According to PBEsol, BeTlAlSe₄ in I-4, #82 has a directionally averaged hole effective mass (harmonic mean) of 0.257 m_0, a GH of 22.82 GPa, an E_VRH of 57.85 GPa, an elastic tensor component C11 of 60.09 GPa and an elastic tensor component C12 of 27.68 GPa.

According to r²SCAN, Sr2ZnO3 in Pnma has a directionally averaged hole effective mass (harmonic mean) of 1.249 m_0.

According to PBEsol, Mg₄ZnCdSe₆ in C2/m, #12 has a directionally averaged hole effective mass (harmonic mean) of 0.724 m_0, a GH of 38.68 GPa, an E_VRH of 97.50 GPa, a Voigt-Reuss-Hill Poisson ratio ν_VRH of 0.260 and an isotropic aggregate VP of 4.836 km/s.

According to PBEsol, NaYBi₂O₆ in R3, #146 has a directionally averaged hole effective mass (harmonic mean) of 1.478 m_0, a GH of 43.50 GPa, an E_VRH of 114.1 GPa, an elastic tensor component C11 of 182.7 GPa and an elastic tensor component C12 of 91.64 GPa.